First-principles data

r2SCAN-D4//ωB97X-D3(BJ) gives the gas-phase dissociative ionization e⁻ + GeCl3(NHtBu) → GeCl2(NHtBu) + Cl⁺ + 2 e⁻ (remark: not checked against measurements) a 0 K thermochemical threshold energy of 16.73 eV. B2GP-PLYP-D3(BJ)//ωB97X-D3(BJ) gives the gas-phase dipolar dissociation e⁻ + Ru(CO)4(N2) → Ru(CO)4⁻ + N2⁺ + e⁻ (remark: not checked against measurements) a 0 K thermochemical threshold energy of 13.97 eV. r2SCAN-D4//ωB97X-D3(BJ) gives the electron-induced heterolysis Zr(SH)4 → Zr(SH)3⁺ + SH⁻ in the gas phase (remark: not checked against measurements) a 0 K thermochemical threshold energy of 8.51 eV. r2SCAN-D4//ωB97X-D3(BJ) predicts that the gas-phase ion-pair formation e⁻ + Cu(NH2)(acac) → Cu(NH2)⁺ + acac⁻ + e⁻ (acac: acetylacetonato) (remark: not checked against measurements) has a 0 K thermochemical threshold energy of 8.85 eV. PBE0-D3(BJ)//ωB97X-D3(BJ) predicts that the gas-phase dissociative electron attachment e⁻ + InMeEt → InEt⁻ + CH3 (remark: not checked against measurements) has a 0 K thermochemical threshold energy of 0.89 eV. ωB97M-V//ωB97X-D3(BJ) gives the reaction CF2BrI(g) + e⁻ → CF2I⁻(g) + Br(g) (remark: not checked against measurements) a 0 K thermochemical threshold energy of 0.11 eV. PBE0-D3(BJ)//ωB97X-D3(BJ) predicts that the gas-phase dissociative ionization e⁻ + GaCl2Br → GaClBr⁺ + Cl + 2 e⁻ (remark: not checked against measurements) has a 0 K thermochemical threshold energy of 12.02 eV. PBE0-D3(BJ)//ωB97X-D3(BJ) gives the gas-phase ion-pair formation e⁻ + LaCl2(SH) → LaCl(SH)⁺ + Cl⁻ + e⁻ (remark: not checked against measurements) a 0 K thermochemical threshold energy of 7.49 eV. ωB97M-V//ωB97X-D3(BJ) predicts that the gas-phase dissociative electron attachment e⁻ + ZnCl(Me-amd) → ZnCl + Me-amd⁻ (Me-amd: N,N'-dimethylacetamidinato) (remark: not checked against measurements) has a 0 K thermochemical threshold energy of 2.01 eV. PBE0-D3(BJ)//ωB97X-D3(BJ) predicts that the gas-phase ion-pair formation e⁻ + AlFBr → AlBr⁺ + F⁻ + e⁻ (remark: not checked against measurements) has a 0 K thermochemical threshold energy of 10.34 eV. PBE0-D3(BJ)//ωB97X-D3(BJ) predicts that the gas-phase EI fragmentation pathway Sb(CF3)2 + e⁻ → [Sb(CF3)]⁺ + CF3 + 2e⁻ (remark: not checked against measurements) has a 0 K thermochemical threshold energy of 11.14 eV. PBE0-D3(BJ)//ωB97X-D3(BJ) gives electron ionization of gaseous SiF(NCO) with neutral loss of SiF to leave NCO⁺ and 2 free electrons (remark: not checked against measurements) a 0 K thermochemical threshold energy of 16.59 eV. ωB97M-V//ωB97X-D3(BJ) gives the gas-phase dissociative ionization e⁻ + SiH2(NCMe) → SiH2 + MeCN⁺ + 2 e⁻ (NCMe: acetonitrile) (remark: not checked against measurements) a 0 K thermochemical threshold energy of 12.71 eV. ωB97M-V//ωB97X-D3(BJ) predicts that the gas-phase dissociative ionization e⁻ + Zn(NH2) → Zn⁺ + NH2 + 2 e⁻ (remark: not checked against measurements) has a 0 K thermochemical threshold energy of 10.44 eV. ωB97M-V//ωB97X-D3(BJ) predicts that the electron-induced dipolar dissociation of gaseous CrF3 into F⁻ and CrF2⁺ (remark: not checked against measurements) has a 0 K thermochemical threshold energy of 10.98 eV. r2SCAN-D4//ωB97X-D3(BJ) gives I⁻ production by DEA to gas-phase TiI2 with TiI as the neutral fragment (remark: not checked against measurements) a 0 K thermochemical threshold energy of 0.56 eV. B2GP-PLYP-D3(BJ)//ωB97X-D3(BJ) predicts that the gas-phase dissociative electron attachment e⁻ + InMe2(NH2) → InMe(NH2)⁻ + CH3 (remark: not checked against measurements; a structure keeps a stray imaginary mode) has a 0 K thermochemical threshold energy of 1.18 eV. PBE0-D3(BJ)//ωB97X-D3(BJ) gives the gas-phase dissociative electron attachment e⁻ + AlMe(NH2) → Al(NH2) + CH3⁻ (remark: not checked against measurements) a 0 K thermochemical threshold energy of 1.83 eV. PBE0-D3(BJ)//ωB97X-D3(BJ) gives the gas-phase electron-impact dissociative ionization e + FeF2(CO)2 → FeF(CO)2⁺ + F + 2e (remark: not checked against measurements) a 0 K thermochemical threshold energy of 12.06 eV. ωB97M-V//ωB97X-D3(BJ) predicts that the gas-phase dissociative electron attachment e⁻ + MoMeCl3 → MoMeCl2 + Cl⁻ (remark: not checked against measurements) has a 0 K thermochemical threshold energy of 0.10 eV. r2SCAN-D4//ωB97X-D3(BJ) predicts that the gas-phase ion-pair formation e⁻ + 1,3-C4F6 → C2F3⁺ + C2F3⁻ + e⁻ (parent molecule: hexafluoro-1,3-butadiene) (remark: not checked against measurements; a ground state's spin is unsure) has a 0 K thermochemical threshold energy of 12.76 eV. r2SCAN-D4//ωB97X-D3(BJ) gives the gas-phase electron-impact dissociative ionization e + BHCl2 → BCl2⁺ + H + 2e (remark: not checked against measurements) a 0 K thermochemical threshold energy of 11.69 eV. B2GP-PLYP-D3(BJ)//ωB97X-D3(BJ) predicts that the electron-induced loss of a singly charged oxygen cation from gas-phase Al(O)H leaving neutral AlH and 2 free electrons (remark: not checked against measurements) has a 0 K thermochemical threshold energy of 18.91 eV. ωB97M-V//ωB97X-D3(BJ) gives the reaction IrH3(g) + e⁻ → IrH2⁻(g) + H(g) (remark: not checked against measurements; a ground state's spin is unsure) a 0 K thermochemical threshold energy of 2.37 eV.